Simulation summary

reaction Ru(dmbd)(CO)3* → Ru(CH3C(CH)C(CH2)CH3)(CO)3* + H* on Ru(10-15) precovered with 5.9 O per nm², 1.69 nm² cell, dmbd: 2,3-dimethylbutadiene by RPBE//rev-vdW-DF2 (remark: the search may have missed a lower arrangement of the layer) => barrier height from the adsorbed reactant to the transition state 1.45 eV, saddle-point energy with respect to the gaseous reactant 1.21 eV
formation of Ir(CH₃C(O)CHC(CH₂)O)(acac)2* + H* from Ir(acac)3* on Ir(100), acac: acetylacetonate by RPBE//rev-vdW-DF2 (remark: the reactant is unbound in this method, so this means little) => barrier height from the adsorbed reactant to the transition state 0.72 eV